First-principles data

compound; space group; system; experimental value; method; remark; result
CoCuGe2La(100); I-4m2; 6.2 Å slab; -; PBEsol; -; surface energy per unit area 1.46 J/m^2
CdInSc6; P-6m2; -; -; r2SCAN; doubtful: the average over energy may be far from the value at the Fermi level itself, and can even change the other way; mean density of states in a window of roughly ±0.4 eV centred on E_F 1.240 states/eV per atom
Cl6MnNi2; C2/m; -; -; rev-vdW-DF2; -; average layer-to-layer distance 5.726 Å
Rh4Ru3(100); C2/m; 8.9 Å slab; -; LDA; -; mean density of states in a window of roughly ±0.2 eV centred on E_F 1.402 states/eV per atom
Ba3GeO5; I4/mcm; -; -; PBE; -; atomic volume 18.3 Å^3/atom
SnS2; Fd-3m; (001) surface, 7.8 Å film; bulk SnS2 (CdI2 type, P-3m1): band gap 2.22 eV (single crystal, 300 K, indirect, allowed transitions, optical absorption); HSE06@PBE; -; calculated band-gap energy 1.95 eV
Sc2GaN3; Cmc21; -; -; PBEsol; -; maximum phonon frequency at Γ (simulation cell) 664.4 cm-1
LiS; P63/mmc; -; -; PET-OMat-S (machine-learned potential); -; ΔE_f -0.95 eV/atom
NiCu2Al3; P-3m1; (10-10) surface, 10.7 Å film; -; revPBE; -; mean density of states in a window of roughly ±0.2 eV centred on E_F 0.296 states/eV per atom
delta-HfN; -; -; -; r2SCAN; -; mean density of states in a window of roughly ±0.4 eV centred on E_F 0.286 states/eV per atom
C4NbZr3; R-3m; Sn at the Nb position (SnNb), 1/4 substitution; -; r2SCAN; -; mean density of states in a window of roughly ±0.4 eV centred on E_F 0.203 states/eV per atom
Sr3Hf2TaO9; P4/mmm; -; -; r2SCAN; -; "length of lattice vector a 4.080 Å; cell length c 12.27 Å"
ordered LiSe0.25S0.75; P3m1; -; -; r2SCAN; -; "ρ_calc 2.478 g/cm³; average distance from each atom to its closest neighbor 2.406 Å; length of lattice vector a 4.015 Å; cell length c 9.740 Å; mean S NN distance 2.189 Å; mean Se NN distance 2.287 Å"
GeSeSnTe; Pm; -; -; rVV10; -; atomic volume 29.7 Å^3/atom
ordered Ge0.5Si0.5O2; P21; -; -; MACE-MPA-0 (machine-learned potential); -; atomic volume 15.9 Å^3/atom
CdCu2SnTe4; Fmm2; -; -; PBEsol; -; atomic volume 29.5 Å^3/atom
CsF3Ti; Pm-3m; neutral missing Ti atom (VTi), 40 atoms/cell; -; PBEsol; doubtful; "mean density of states in a window of roughly ±0.4 eV centred on E_F 0.609 states/eV per atom; spin polarization near the Fermi level 65.12 %"
F6Li2Sn; P-31m; -; -; PBE; -; calculated band-gap energy 5.06 eV
CoMnScV(110); P4mm; 8.3 Å slab; -; PBE; doubtful; work function Φ 3.99 eV
Al2Ga2N3P; Fmm2; -; -; optB88-vdW; -; electron band mass 0.22 m_e
C40 Si2V(0001); P6222; 6.3 Å slab; -; PBEsol; -; surface energy per unit area 2.39 J/m^2
As2CaCo2(101); I4/mmm; 7.5 Å slab; -; PBE; -; magnetic moment 0.00 μB per atom
ordered In0.5Ga1.5O3; Cm; -; In0.5Ga1.5O3 (alloy): band gap 4.55 eV (film); HSE06@PBE; -; calculated band-gap energy 3.29 eV
Mo4S5SeTe2; Cm; ultrathin sheet, number of layers: 1; -; LDA; doubtful; electron affinity 3.74 eV